Calculated properties

compound & symmetry & case & method & C$_{Q}$(⁶⁹Ga) [MHz] & Voronoi spin population of the atom [electrons] \\
\hline
wurtzite GaN & P63mc & F on N's site next to Mn on Ga's site, charge +2, spin 2, about Cs symmetry, nucleus: Ga with 4 N at 1.93 to 1.95 Å, 3.25 Å from the atom with the most spin, mean of 2 alike & DD-PBE0 on HSE06 geometries & -6.86 & 0.013 \\
beta-gallium sesquioxide & - & defect pair of Be on the Ga site and Al on the Ga site, charge 0, spin 1/2, on the Ga site with 4 O at a mean 1.84 Å and the Ga site with 6 O at a mean 2.00 Å, about C1 symmetry, nucleus: Ga with 6 O at 1.92 to 2.08 Å, 2.08 Å from the atom with the most spin, the higher in isotropic coupling's size of 2 such & PBEsol on HSE06 geometries & 15.1 & -0.006 \\